Computed values

BaBiBS4 (space group C2/m), valence-band holes; r2SCAN + spin-orbit coupling; Seebeck coefficient at 300 K (doping 1e+18 per cm³) 536 μV/K; Seebeck coefficient at 300 K (doping 1e+19 per cm³) 339 μV/K; Seebeck coefficient at 300 K (doping 1e+20 per cm³) 160 μV/K; Seebeck coefficient at 300 K (doping 1e+21 per cm³) 44 μV/K
SmSF (space group P4/nmm); r2SCAN meta-GGA; electron Frohlich coupling 1.40; electron polaron binding 62 meV; electron polaron mass 0.51 m_e; hole Frohlich coupling 1.90; hole polaron binding 85 meV; hole polaron mass 1.0 m_e